crystal, case, theory, result
beta-Ga2Se3, +1.6% biaxial strain in the (001) plane, r2SCAN+rVV10, E(ε) − E(0) 3.315 meV/atom; avg. in-plane stress (+ = tension) 1.292 GPa
sphalerite ZnTe, "+1.6% uniaxial strain along [111], other dimensions held", PET-MAD-S 1.6 (machine-learned potential), E(ε) − E(0) 2.101 meV/atom; axial stress under uniaxial loading (tensile positive) 1.423 GPa